{"compound": "trigonal Sr3Cu2Zn2Sb4", "space_group": "P-3m1, No. 164", "method": "LDA", "remark": "doubtful: it includes the strain energy of another functional's geometry", "formation enthalpy [eV/atom]": -0.62}
{"compound": "tetragonal HfPtO4", "space_group": "I41md, No. 109", "method": "HSE06", "calculated band gap [eV]": 2.82}
{"compound": "Fr3RbCu4", "space_group": "Pmmm", "system": "-0.5% biaxial strain in the (001) plane", "method": "r2SCAN", "calculated band gap [eV]": 0.00}
{"compound": "cubic SnTiBr6", "space_group": "Fm-3m, No. 225", "method": "PBEsol", "E_onset (α = 10 μm⁻¹) [eV]": 1.902, "optical reflectance for 589 nm light [%]": 44.32, "index of refraction at 589 nm": 4.202, "optical extinction coefficient at a wavelength of 589 nm": 1.768, "index of refraction at 193 nm": 1.400, "optical extinction coefficient at a wavelength of 193 nm": 0.554}